DFT results

Li2In4AlAs3Se4 (C2)
functional: r2SCAN+rVV10
shear modulus: 22 GPa
Young's modulus: 56 GPa

rhombohedral Zr3C2O2 (R-3m)
functional: r²SCAN
shear modulus: 127 GPa
Young's modulus: 320 GPa

hexagonal Hf2Zr3Ga3 (P6_3/mcm)
functional: PBEsol
shear modulus: 62 GPa
Young's modulus: 159 GPa

triclinic V3SbO10 (P1)
functional: r²SCAN
shear modulus: 75 GPa
Young's modulus: 186 GPa

triclinic Sn4WO11 (P-1)
functional: r²SCAN
shear modulus: 87 GPa
Young's modulus: 222 GPa

monoclinic Na2NiHfO4 (P2/c)
functional: r2SCAN+U
shear modulus: 71 GPa
Young's modulus: 177 GPa

tetragonal MoGaGe2 (P4_2/mnm)
functional: r²SCAN
shear modulus: 59 GPa
Young's modulus: 152 GPa

NaDy3Mn4B16 (Pm)
functional: r²SCAN
shear modulus: 190 GPa
Young's modulus: 429 GPa

trigonal AcGaN2 (P3_121)
functional: r²SCAN
shear modulus: 66 GPa
Young's modulus: 170 GPa

HgPd2Se3 (P-3m1)
functional: r²SCAN
shear modulus: 20 GPa
Young's modulus: 53 GPa

trigonal Na2LiCl2 (P-3m1)
functional: r2SCAN+rVV10
shear modulus: 9 GPa
Young's modulus: 24 GPa

cubic NiBeP (F-43m)
functional: r²SCAN
shear modulus: 21.2 GPa
Young's modulus: 61 GPa

LiSiAsTe (Pca21)
functional: r²SCAN
shear modulus: 14 GPa
Young's modulus: 36 GPa

monoclinic AgAuSiSe3 (Cc)
functional: r2SCAN+rVV10
shear modulus: 14 GPa
Young's modulus: 37 GPa

hexagonal Nd3Sc2Ge3 (P6_3/mcm)
functional: PBEsol
shear modulus: 39 GPa
Young's modulus: 98 GPa

Sc3MgB8 (P6/mmm)
functional: r²SCAN
shear modulus: 168 GPa
Young's modulus: 386 GPa

NaSrTa2O6 (R-3)
functional: PBEsol
shear modulus: 85 GPa
Young's modulus: 216 GPa

hexagonal dihafnium selenide (P6_3/mmc)
functional: r²SCAN
shear modulus: 74 GPa
Young's modulus: 185 GPa

triclinic Cs3(P2O2F10)(PF6) (P-1)
functional: r2SCAN+rVV10
shear modulus: 8 GPa
Young's modulus: 21 GPa

Cs2ReN3 (Cc)
functional: r²SCAN
shear modulus: 10 GPa
Young's modulus: 28 GPa

trigonal GeSb4Te4 (P-3m1)
functional: r2SCAN+D4
shear modulus: 23 GPa
Young's modulus: 56 GPa

tetragonal praseodymium oxytelluride (I4/mmm)
functional: r2SCAN+rVV10
shear modulus: 40 GPa
Young's modulus: 102 GPa

AgAuInAlTe4 (I-4)
functional: r2SCAN+rVV10
shear modulus: 16 GPa
Young's modulus: 44 GPa

trigonal MgSi4C4 (P-3m1)
functional: r2SCAN+rVV10
shear modulus: 167 GPa
Young's modulus: 388 GPa

Sc2AsSe (P63/mmc)
functional: r²SCAN
shear modulus: 59 GPa
Young's modulus: 145 GPa

orthorhombic LiGa2 (Imma)
functional: r²SCAN
shear modulus: 23 GPa
Young's modulus: 60 GPa

tetragonal ScGeSe (P4/nmm)
functional: PBEsol
shear modulus: 52 GPa
Young's modulus: 129 GPa

hexagonal CaScB4 (P6/mmm)
functional: r²SCAN
shear modulus: 154 GPa
Young's modulus: 348 GPa

HfNbONS2 (P21)
functional: r2SCAN+rVV10
shear modulus: 67 GPa
Young's modulus: 177 GPa

monoclinic Rb2BrCl5 (P2_1/m)
functional: r2SCAN+rVV10
shear modulus: 6 GPa
Young's modulus: 16 GPa

SrCu9Au4 (I4/mcm)
functional: r²SCAN
shear modulus: 31 GPa
Young's modulus: 85 GPa

trigonal Li6Zn5Mo11N22 (P3m1)
functional: r2SCAN+rVV10
shear modulus: 95 GPa
Young's modulus: 247 GPa